Calculated properties

rev-vdW-DF2 run on uncoated MgO(100) substrate, ordered monolayer of the carboxylic acid C7H6O2 (R-COOH → RCOO* + H*, R = phenyl, H* on a surface anion), 3.25 molecules per nm², 2 per cell finished: mean molecule–substrate bond count = 2 per molecule, average distance from the adsorbate's O to the surface Mg atoms it is bonded to = 2.09 Å
rev-vdW-DF2 run on reaction CN* → C* + N* on Si-terminated HfSi(210) (axes b < c < a) (remark: the surface itself rearranges) finished: length of the breaking C-N bond in the transition state = 1.95 Å, ν‡ (magnitude of the imaginary frequency, fixed slab) = 256 cm-1, net charge on the adsorbate at the saddle point (Bader partitioning) = -3.18 e, zero-point energy contribution to the forward activation barrier = -0.06 eV
LAK on r²SCAN geometries run on amorphous In-Ga-Zn oxide (In:Ga:Zn = 3:1:1), O atom (bonded to 2 In and 2 Zn; 3.57 Å from the defect) at interstitial H (charge -1; as a hydroxyl; nearest metals Ga at 2.4 Å, Zn at 2.5 Å, In at 2.6 Å, In at 2.8 Å and In at 2.9 Å) (remark: such values missed their lab check; a learned potential made the glass; it may ionize in a larger cell; metals trap two of the electrons, and in HSE06 such forms are almost never as stable as charge +1; includes a lasting rearrangement of the glass) finished: C_Q(¹⁷O) = -1.62 MHz
LAK on r²SCAN geometries run on Ga-Zn-O in the amorphous phase (Ga:Zn at. ratio 1:5), Zn atom (bonded to 4 O; 2.86 Å from the defect) at an O vacancy holding two H (charge 0; as two H on metals; the missing O was bonded to 1 Ga and 3 Zn; nearest metals Ga at 1.6 Å, Zn at 2.1 Å, Zn at 2.2 Å, Zn at 3.0 Å and Zn at 3.5 Å) (remark: such values missed their lab check; a learned potential made the glass; includes a lasting rearrangement of the glass) finished: zinc-67 quadrupolar coupling C_Q = 18.0 MHz
r²SCAN ΔSCF run on In-Zn-O in the amorphous phase (In:Zn at. ratio 5:1), In atom (with a share of the trapped electrons; neighbours O at 2.04, 2.12 and 2.29 Å; nearest metal In at 3.03 Å; 1.57 Å from the defect) at an O vacancy (charge 0; the missing O was bonded to 3 In; nearest metals In at 1.6 Å, In at 1.9 Å, In at 2.1 Å, In at 3.6 Å and In at 3.6 Å) (remark: not checked against measurements; a learned potential made the glass) finished: In 3d BE shift vs. mean In BE of the defect-free film = 0.01 eV
r²SCAN with semicore states run on Ga-Zn-O in the amorphous phase (Ga:Zn at. ratio 2:1), Ga atom (bonded to 4 O at 1.82 to 1.88 Å) (the higher in coupling of 2 such), defect-free, quenched sample 6 (remark: such values missed their lab check; a learned potential made the glass) finished: ⁷¹Ga quadrupolar coupling constant C_Q = 18.8 MHz
HSE06 run on wurtzite gallium(III) nitride, Mg substituting for Ga paired with In substituting for Ga, charge 0, spin 1/2, about C1 symmetry, nucleus: In with 4 N at 2.07 to 2.13 Å, part of the defect, 4.6 Å from the atom with the most spin (remark: may not be the lowest state of this charge; the cell is far too small for this state; sensitive to the k-mesh; the isotropic part lacks core polarization) finished: isotropic part of the ¹¹⁵In hyperfine interaction = -67.1 MHz, b(¹¹⁵In) (A∥ = a + 2b) = 3.08 MHz
ωB97M-V/SMD//B3LYP-D4 run on first intermediate in the aqueous cleavage of the Hf-N bond of HfF3-NH2 (a cluster model of the oxidised surface of a nitride of Hf) by H2O2 (keeping its O-O bond), 3 further explicit waters, etchant at 1 mol/L, a path on which the metal first binds the new group; at this point: with the bond whole and a new group other than water on the metal finished: WBI of the Hf–N bond to the leaving group = 0.34, intrinsic atomic orbital (IAO) charge on the Hf center = 1.86 e, IAO charge on the leaving N = -0.81 e
RPBE on r²SCAN geometries run on tantalum disilicide [P6222, hexagonal], Hf substituting for Ta, rich limits set by the pure elements or spontaneous vacancies, ignoring other compounds (remark: not checked against measurements) finished: dissolution energy of Hf from bulk Hf (Ta-rich) = -0.06 eV, dissolution energy of Hf from bulk Hf (Si-rich) = -1.40 eV
HSE06 run on c-silicon, Zn on a lattice site paired with Pt on a lattice site, charge -1, spin 1/2, about Cs symmetry (remark: sensitive to the k-mesh) finished: sum of Pt atomic spin populations = 0.23 electrons, sum of Si atomic spin populations = 0.75 electrons, sum of Zn atomic spin populations = 0.02 electrons
DD-r²SCAN run on α-quartz silicon dioxide, Ag substituting for Si, net spin 1 μB at charge -2 and 0 μB at charge -3, in a metastable form at charge -3 (remark: an unsure charge correction; one vibration describes it poorly; such barriers missed their lab check, and real ones can be far lower) finished: classical activation energy for electron capture at charge -2, from the CC diagram = 0.40 eV, electron capture barrier from Marcus theory (initial charge state -2) = 0.06 eV
PBEsol run on alpha-gallia [R-3c, rhombohedral], B substituting for Ga, charge +4, B relaxed off the site (remark: rough, as an atom is too loosely held to be harmonic) finished: on-site IFC of B (softest axis) = 17.2 eV/Å², middle eigenvalue of the on-site force-constant matrix of B = 31.6 eV/Å², largest eigenvalue of the on-site force-constant matrix of B = 40.3 eV/Å²
rev-vdW-DF2//r²SCAN+rVV10 run on O/Rh(111) with 8.0 O atoms nm⁻² adsorbed on the originally clean surface, reaction H2O(g) → O(surface) + H2(g), 0.75 nm² cell (remark: r2SCAN+rVV10 missed its lab check; r2SCAN+rVV10's magnetism here may be an artefact) finished: integral reaction energy at this coverage, averaged from zero coverage = 0.53 eV
HSE06 run on Ga dangling bond (backed by three N) with added SH near the interface of HfO2 on GaN(0001), 0.7 Å into the GaN from interface 1, the Ga face, (0001), of GaN against HfO2 (remark: one site in one model; the site was built around H, so may be tight; a lower structure may be missing; the passivant also bonds to other atoms; its depth differs with its charge; not checked against measurements) finished: SH binding energy (positive = bound) vs. the free radical, charge state 0 before and after = 3.32 eV, SH dissociation energy to the free SH radical, Fermi level at the valence-band edge of GaN = 2.44 eV, binding energy (positive if bound) relative to a free SH radical, Fermi level at mid-gap of GaN = 2.05 eV, binding energy (bound if positive) w.r.t. the free SH radical, n-type limit with EF at the CBM of GaN = 3.32 eV
PBEsol run on Ru2Al3 [I4/mmm], antisite disorder, long-range order parameter 0.75, where 1 is ordered and 0 random, begun with parallel moments (remark: relaxed without spin) finished: average magnitude of the atomic magnetic moments = 0.01 μB, largest local magnetic moment magnitude = 1.07 μB
r²SCAN with a full core hole run on amorphous In-Ga-Zn-O (In:Ga:Zn = 2:1:3), O atom (of a hydroxyl; neighbours In at 2.12 Å (which has 5 O), Zn at 2.24 Å (5 O), In at 2.28 Å (6 O); H at 1.009 Å; 1.01 Å from the defect) at interstitial H (charge +1; as a hydroxyl; nearest metals Zn at 2.5 Å, In at 2.7 Å, In at 2.7 Å, In at 2.7 Å and Zn at 2.9 Å), 1 eV broadening, energy scale calibrated to ZnO's measured peak (remark: not checked against measurements; a learned potential made the glass; includes a lasting rearrangement of the glass) finished: O K-edge XAS peak cross-section (1st of 2 peaks) = 0.82 Mb, oxygen K-edge photoabsorption cross section at peak 2 of 2 = 1.55 Mb